{"formula": "trigonal Au-Cu-Sn-Bi compound Au₃Cu₃Sn₅Bi", "sg": "No. 156", "case": "+2.4% (0001) biaxial strain", "xc": "DFT (r2SCAN)", "density of states N(E) averaged over approximately EF ± 0.4 eV [states/eV per atom]": 0.362, "energy difference ΔE with respect to the unstrained lattice [meV per atom]": 10.82, "⟨σ∥⟩ (tension positive) [GPa]": 3.466}
{"formula": "hafnium vanadium sulfide HfVS₄", "case": "2D form", "xc": "DFT (r2SCAN)", "density of states N(E) averaged over approximately EF ± 0.2 eV [states/eV per atom]": 0.280, "spin polarization near the Fermi level [%]": 93.37, "maximum site-projected spin moment [μ_B]": 1.151}
{"formula": "orthorhombic Co-Ni compound CoNi₃", "sg": "No. 65", "xc": "MACE-MPA-0 (machine-learned potential)", "isotropic shear modulus μ (Hill approximation) [GPa]": 105.6, "polycrystalline Young's modulus (Hill) [GPa]": 272.7, "polycrystalline Poisson's ratio ν (Hill average)": 0.292, "longitudinal wave speed cL in a polycrystal [km s⁻¹]": 6.347, "vt (polycrystal) [km s⁻¹]": 3.442, "Debye temperature derived from elastic moduli [K]": 514.9}
{"formula": "tetragonal tin silicide SnSi₃", "sg": "No. 115", "xc": "HSE06@PBE", "calculated energy band gap [eV]": 0.68}
{"formula": "monoclinic titanium tin telluride TiSnTe₄", "sg": "No. 10", "case": "+2% strain applied along the [010] axis", "xc": "DFT (PBE)", "density of states N(E) averaged over approximately EF ± 0.2 eV [states/eV per atom]": 0.533}
{"formula": "Ca2AlTaO6", "sg": "P4/mmm", "xc": "DFT (PBE)", "density [g/cm3]": 5.415, "nearest-neighbor distance averaged over all atoms [Å]": 2.050, "unit-cell parameter a [Å]": 3.896, "lattice parameter c [Å]": 7.760, "⟨d⟩ from the Al site to its 6 NNs [Å]": 1.936}
{"formula": "rhombohedral bismuth arsenide Bi₃As₅", "sg": "No. 160", "xc": "PBE+D3", "remark": "doubtful", "density of states N(E) averaged over approximately EF ± 0.2 eV [states/eV per atom]": 0.082}
{"formula": "vacancy-ordered double perovskite cesium chlorostannate", "case": "ε_biax = +1.5% in the (001) plane, all other strains zero", "xc": "DFT (r2SCAN)", "nearest-neighbor distance averaged over all atoms [Å]": 2.739, "shortest center-to-vertex distance in the Cl coordination polyhedron [Å]": 2.453, "distance from Cl to its farthest first-shell neighbor [Å]": 2.458}
{"formula": "orthorhombic NbMoCSi", "sg": "No. 25", "xc": "DFT (r2SCAN)", "average volume per atom [Å³/atom]": 13.2}
{"formula": "trigonal tin silicide SnSi₅", "sg": "No. 156", "xc": "RPBE", "E_form [eV/atom]": 0.11}
{"formula": "cubic Mg₄Te₃Se", "sg": "No. 215", "xc": "PET-OMat-S+D3(BJ) (machine-learned potential)", "lowest zone-center optical phonon frequency (negative if imaginary) [cm-1]": 45.58}
{"formula": "orthorhombic ruthenium nickel tin silicide RuNiSnSi", "sg": "No. 31", "case": "+2.4% (100) biaxial strain", "xc": "DFT (PBE)", "density of states N(E) averaged over approximately EF ± 0.2 eV [states/eV per atom]": 0.482, "⟨σ∥⟩ (tension positive) [GPa]": 2.930}
{"formula": "tetragonal AlPO₄ (aluminium orthophosphate)", "sg": "No. 82", "xc": "AM05", "electron band mass [mₑ]": 1.28}
{"formula": "AsI3", "sg": "P-31m", "xc": "DFT-LDA", "calculated energy band gap [eV]": 1.74, "experiment": "AsI3 (R-3): band gap 2.54 eV (single crystal, linear extrapolation to 0 K)"}
{"formula": "trigonal titanium niobium molybdenum nitride Ti₂NbMoN₄", "sg": "No. 156", "case": "+0.5% strain applied along the [11̄00] axis", "xc": "SevenNet-l3i5 (machine-learned potential)", "energy difference ΔE with respect to the unstrained lattice [meV per atom]": 0.292, "uniaxial stress (tension positive) [GPa]": 1.766}
{"formula": "tetragonal CdGeS₂", "sg": "No. 140", "case": "+3.6% (001) biaxial strain", "xc": "rev-vdW-DF2", "electronic density of states at the Fermi level N(EF) [states/eV per atom]": 0.362, "energy difference ΔE with respect to the unstrained lattice [meV per atom]": 4.134, "⟨σ∥⟩ (tension positive) [GPa]": 0.707}
{"formula": "monoclinic AuGaSSe", "sg": "No. 8", "case": "ε_biax = +1% in the (001) plane, all other strains zero", "xc": "PBE+D3(BJ)", "mean Fermi speed [10⁵ m/s]": 2.801, "energy difference ΔE with respect to the unstrained lattice [meV per atom]": 1.797, "⟨σ∥⟩ (tension positive) [GPa]": 1.484}
{"formula": "cubic BN (boron nitride)", "sg": "No. 216", "case": "ε_biax = +2% in the (001) plane, all other strains zero", "xc": "GW (G0W0 from LDA)", "calculated energy band gap [eV]": 5.89, "experiment": "unstrained BN (cubic, F-43m): band gap 6.4 eV"}
{"formula": "orthorhombic titanium tungsten hafnium silicide TiW₂HfSi₄", "sg": "No. 25", "xc": "SevenNet-l3i5 (machine-learned potential)", "E_form [eV/atom]": -0.31}
{"formula": "trigonal tungsten niobium chromium nitride W₂NbCrN₄", "sg": "No. 156", "case": "-1% (0001) biaxial strain", "xc": "DFT (PBEsol)", "density of states N(E) averaged over approximately EF ± 0.4 eV [states/eV per atom]": 0.459, "energy difference ΔE with respect to the unstrained lattice [meV per atom]": 4.647, "⟨σ∥⟩ (tension positive) [GPa]": -7.922}
{"formula": "orthorhombic Fe₂C (diiron carbide)", "sg": "No. 58", "case": "+3% (100) biaxial strain", "xc": "WC", "density of states N(E) averaged over approximately EF ± 0.2 eV [states/eV per atom]": 0.807, "spin polarization near the Fermi level [%]": -55.17, "maximum site-projected spin moment [μ_B]": 1.668}
{"formula": "γ-TiFeH₂", "sg": "No. 65", "case": "-1.6% (001) biaxial strain", "xc": "DFT (PBE)", "unit-cell parameter a [Å]": 6.035, "lattice parameter b [Å]": 6.915, "lattice parameter c [Å]": 2.813, "density [g/cm3]": 5.984, "nearest-neighbor distance averaged over all atoms [Å]": 1.819, "shortest center-to-vertex distance in the H coordination polyhedron [Å]": 1.749, "experiment": "unstrained TiFeH2 (phase not stated): density 5.47 g/cm³"}
{"formula": "tetragonal NaFeAs (sodium iron arsenide)", "sg": "No. 129", "case": "-2.4% (001) biaxial strain", "xc": "DFT (PBEsol)", "remark": "doubtful: the average over energy may be far from the value at the Fermi level itself, and can even change the other way", "density of states N(E) averaged over approximately EF ± 0.2 eV [states/eV per atom]": 0.542}
{"formula": "Ge3Si3N8", "sg": "Pm", "case": "-0.75% uniaxial strain along [100]", "xc": "HSE06@PBE", "calculated Eg^dir [eV]": 4.950}